Computed values

protolysis of Rh(C4H6)Cp with HCl in the gas phase, yielding Rh(CH$_{2}$CHCHCH$_{2}$)Cl + CpH
functional: ωB97M-V//ωB97X-D3(BJ)
Eckart tunneling correction factor for the highest transition state at 100 °C: 1
Eckart tunneling correction factor for the highest transition state at 200 °C: 1
Eckart tunneling correction factor for the highest transition state at 300 °C: 1
Eckart tunneling correction factor for the highest transition state at 400 °C: 1

gas-phase formation of GaCl$_{2}$F and HF from GaClF$_{2}$ and HCl by protonolysis
functional: ωB97M-V//ωB97X-D3(BJ)
Eckart tunneling correction factor for the highest transition state at 100 °C: 1
Eckart tunneling correction factor for the highest transition state at 200 °C: 1
Eckart tunneling correction factor for the highest transition state at 300 °C: 1
Eckart tunneling correction factor for the highest transition state at 400 °C: 1

gas-phase addition WO2Cl2 + SiH3N(CH3)2 → WO(N(CH3)2)(SiH3O)Cl2
functional: ωB97M-V//ωB97X-D3(BJ)
Eckart tunneling correction factor for the highest transition state at 100 °C: 1
Eckart tunneling correction factor for the highest transition state at 200 °C: 1
Eckart tunneling correction factor for the highest transition state at 300 °C: 1
Eckart tunneling correction factor for the highest transition state at 400 °C: 1

gas-phase silylation Mo(CH2CHCH2)Cp(CO)2 + Si2Cl6 → Mo(SiCl3)Cp(CO)2 + SiCl3CH2CHCH2
functional: ωB97M-V//ωB97X-D3(BJ)
Eckart tunneling correction factor for the highest transition state at 100 °C: 1
Eckart tunneling correction factor for the highest transition state at 200 °C: 1
Eckart tunneling correction factor for the highest transition state at 300 °C: 1
Eckart tunneling correction factor for the highest transition state at 400 °C: 1

gas-phase formation of W(CH$_{3}$)$_{3}$(NH$_{2}$)$_{3}$ and CH$_{4}$ from W(CH$_{3}$)$_{4}$(NH$_{2}$)$_{2}$ and NH$_{3}$ by protonolysis
functional: ωB97M-V//ωB97X-D3(BJ)
Eckart tunneling correction factor for the highest transition state at 100 °C: 5.1
Eckart tunneling correction factor for the highest transition state at 200 °C: 2.5
Eckart tunneling correction factor for the highest transition state at 300 °C: 1.8
Eckart tunneling correction factor for the highest transition state at 400 °C: 1.5

gas-phase reaction Hf(CH3)2Cp2 + SiH(NH2)3 → HfH(CH3)2Cp + Si(NH2)3(cyclo[CHCHCHCHCH]), second reactant: a molecular model of a hydride on nitride; surface modeled: silicon nitride
functional: ωB97M-V//ωB97X-D3(BJ)
remark: another of the model's groups binds in the highest saddle, which may lie too low
Eckart tunneling correction factor for the highest transition state at 100 °C: 1
Eckart tunneling correction factor for the highest transition state at 200 °C: 1
Eckart tunneling correction factor for the highest transition state at 300 °C: 1
Eckart tunneling correction factor for the highest transition state at 400 °C: 1

the gas-phase abstraction MoHCp(CO)3 + CH3 → MoCp(CO)3 + CH4
functional: ωB97M-V//ωB97X-D3(BJ)
Eckart tunneling correction factor for the highest transition state at 100 °C: 1
Eckart tunneling correction factor for the highest transition state at 200 °C: 1
Eckart tunneling correction factor for the highest transition state at 300 °C: 1
Eckart tunneling correction factor for the highest transition state at 400 °C: 1

the gas-phase protolysis GaF3 + CH3SH → Ga(CH3S)F2 + HF
functional: ωB97M-V//ωB97X-D3(BJ)
Eckart tunneling correction factor for the highest transition state at 100 °C: 1
Eckart tunneling correction factor for the highest transition state at 200 °C: 1
Eckart tunneling correction factor for the highest transition state at 300 °C: 1
Eckart tunneling correction factor for the highest transition state at 400 °C: 1

bimolecular gas-phase exchange WHF$_{5}$ + AlH$_{3}$ → WH$_{2}$F$_{4}$ + AlH$_{2}$F
functional: ωB97M-V//ωB97X-D3(BJ)
Eckart tunneling correction factor for the highest transition state at 100 °C: 1
Eckart tunneling correction factor for the highest transition state at 200 °C: 1
Eckart tunneling correction factor for the highest transition state at 300 °C: 1
Eckart tunneling correction factor for the highest transition state at 400 °C: 1

gas-phase formation of SiH(NH$_{2}$)$_{3}$ and HCl from SiHCl(NH$_{2}$)$_{2}$ and NH$_{3}$ by protonolysis
functional: ωB97M-V//ωB97X-D3(BJ)
Eckart tunneling correction factor for the highest transition state at 100 °C: 1
Eckart tunneling correction factor for the highest transition state at 200 °C: 1
Eckart tunneling correction factor for the highest transition state at 300 °C: 1
Eckart tunneling correction factor for the highest transition state at 400 °C: 1

the gas-phase reaction WF6 + Si(OOH)(OSiH3)3 → W(OOSi(OSiH3)3)F5 + HF, second reactant: a molecular model of a hydroperoxide; surface modeled: silica
functional: ωB97M-V//ωB97X-D3(BJ)
Eckart tunneling correction factor for the highest transition state at 100 °C: 1

the gas-phase ligand exchange Hf(N(CH3)2)3Cp + BH3 → HfH(N(CH3)2)2Cp + BH2N(CH3)2
functional: ωB97M-V//ωB97X-D3(BJ)
Eckart tunneling correction factor for the highest transition state at 100 °C: 1
Eckart tunneling correction factor for the highest transition state at 200 °C: 1
Eckart tunneling correction factor for the highest transition state at 300 °C: 1
Eckart tunneling correction factor for the highest transition state at 400 °C: 1

gas-phase ligand exchange Cu(acac)2 + Al(CH3)3 → Cu(acac)(CH3) + Al(acac)(CH3)2, acac: acetylacetonate
functional: ωB97M-V//ωB97X-D3(BJ)
Eckart tunneling correction factor for the highest transition state at 100 °C: 1
Eckart tunneling correction factor for the highest transition state at 200 °C: 1
Eckart tunneling correction factor for the highest transition state at 300 °C: 1
Eckart tunneling correction factor for the highest transition state at 400 °C: 1

gas-phase abstraction Ru(CH2CHCHCH2)(PhEt) + O → Ru(cyclo[C(CHCH$_{3}$)CHCHCHCHCH])(CH$_{2}$CHCHCH$_{2}$) + OH, PhEt: ethylbenzene
functional: ωB97M-V//ωB97X-D3(BJ) (ωB97X-V for some structures)
Eckart tunneling correction factor for the highest transition state at 100 °C: 1
Eckart tunneling correction factor for the highest transition state at 200 °C: 1
Eckart tunneling correction factor for the highest transition state at 300 °C: 1
Eckart tunneling correction factor for the highest transition state at 400 °C: 1

bimolecular gas-phase exchange TaF$_{5}$ + BBr$_{3}$ → TaBrF$_{4}$ + BBr$_{2}$F
functional: ωB97M-V//ωB97X-D3(BJ)
Eckart tunneling correction factor for the highest transition state at 100 °C: 1
Eckart tunneling correction factor for the highest transition state at 200 °C: 1
Eckart tunneling correction factor for the highest transition state at 300 °C: 1
Eckart tunneling correction factor for the highest transition state at 400 °C: 1

gas-phase reaction CoCp(CO)2 + Si(OH)(OSiH3)3 → Co(OH)(CO)2 + Si(OSiH3)3(cyclo[CHCHCHCHCH]), second reactant: a molecular model of a lone silanol; surface modeled: silica
functional: ωB97M-V//ωB97X-D3(BJ)
remark: another of the model's groups binds in the highest saddle, which may lie too low
Eckart tunneling correction factor at 100 °C for the highest transition state on the triplet path: 1
Eckart tunneling correction factor at 200 °C for the highest transition state on the triplet path: 1
Eckart tunneling correction factor at 300 °C for the highest transition state on the triplet path: 1
Eckart tunneling correction factor at 400 °C for the highest transition state on the triplet path: 1